DFT results

Q: What does HSE06 ΔSCF on r2SCAN+rVV10 geometries give for a C atom (in a molecule with no bond to the surface; bonded to H and 2 C; one of 5 alike) of intact adsorbed benzaldehyde on (OH + H)/Si(100)-(2×1) (one pair per dimer, all OH on one side of the row) (at a coverage of 0.85/nm²) (remark: not checked against measurements; the surface is metastable, as it has a lower form; at best metastable, as a reacted form is lower; less sure, as electrons probably drifted into a level that the hole pulls down)?
A: The core-level C 1s binding-energy shift (relative to C bonded to H and 2 C in gaseous benzaldehyde, a mean over 5 such atoms) is -0.72 eV.

Task: estimate the optB88-vdW//rev-vdW-DF2 result for AlI3 adsorbed on Al/Ni-terminated NiAl(110) precovered with 8.5 CO per nm² (0.94 nm² cell) (remark: the same calculation in rev-vdW-DF2 missed its lab check on clean surfaces; it may split as it lands; it binds differently on the clean surface).
Answer: change in adsorption energy relative to the clean surface (positive = weaker binding) 1.32 eV